First-principles data

DFT-r2SCAN predicts that an O atom (of a hydroxyl; neighbours Ga at 2.05 Å (which has 3 O), Zn at 2.08 Å (4 O), Ga at 2.15 Å (5 O); H at 0.967 Å; 0.97 Å from the defect) at interstitial H (charge -1; as a hydroxyl; nearest metals Ga at 2.5 Å, Ga at 2.6 Å, Zn at 2.6 Å, Zn at 2.9 Å and Zn at 3.4 Å) in non-crystalline Ga-Zn oxide of metal composition Ga:Zn = 1:1 (remark: not checked against measurements; a learned potential made the glass; metals trap two of the electrons; includes a lasting rearrangement of the glass; without the cell's charged background, about 0.2 eV higher per unit of positive charge; with the core hole its sign may differ) has an initial-state O 1s binding-energy shift (relative to its element's mean in the defect-free film) of 0.77 eV and an initial-state O 1s binding-energy shift (relative to the same atom without the defect) of 1.28 eV.
DFT-r2SCAN predicts that an O atom (bonded to 2 Ga; 2.85 Å from the defect) at an O vacancy holding one H (charge +1; as H on metal; the missing O was bonded to 1 In and 2 Ga; nearest metals Ga at 1.7 Å, Ga at 1.8 Å, In at 2.6 Å, Ga at 3.3 Å and In at 3.7 Å) in non-crystalline In-Ga oxide of metal composition In:Ga = 1:5 (remark: not checked against measurements; a learned potential made the glass; without the cell's charged background, about 0.2 eV higher per unit of positive charge; with the core hole its sign may differ) has an initial-state O 1s binding-energy shift (relative to its element's mean in the defect-free film) of -0.34 eV and an initial-state O 1s binding-energy shift (relative to the same atom without the defect) of 0.02 eV.
DFT-r2SCAN predicts that an O atom (bonded to 3 In; 3.23 Å from the defect) at an O vacancy holding two H (charge 0; as two H on metals; the missing O was bonded to 3 In; nearest metals In at 1.8 Å, In at 2.2 Å, In at 2.3 Å, In at 3.1 Å and In at 3.3 Å) in non-crystalline In-Zn oxide of metal composition In:Zn = 5:1 (remark: not checked against measurements; a learned potential made the glass; includes a lasting rearrangement of the glass; with the core hole its sign may differ) has an initial-state O 1s binding-energy shift (relative to its element's mean in the defect-free film) of -0.14 eV and an initial-state O 1s binding-energy shift (relative to the same atom without the defect) of 0.18 eV.
DFT-r2SCAN gives an O atom (bonded to 1 In, 1 Ga and 1 Zn; 3.25 Å from the defect) at interstitial H (charge -1; as a hydroxyl; nearest metals Ga at 2.3 Å, Zn at 2.4 Å, In at 3.0 Å, Ga at 3.1 Å and In at 3.1 Å) in amorphous In-Ga-Zn-O (In:Ga:Zn = 1:1:2) (remark: not checked against measurements; a learned potential made the glass; it may ionize in a larger cell; metals trap two of the electrons, and in HSE06 such forms are almost never as stable as charge +1; without the cell's charged background, about 0.2 eV higher per unit of positive charge; with the core hole its sign may differ) an initial-state O 1s binding-energy shift (relative to its element's mean in the defect-free film) of -0.36 eV and an initial-state O 1s binding-energy shift (relative to the same atom without the defect) of 0.22 eV.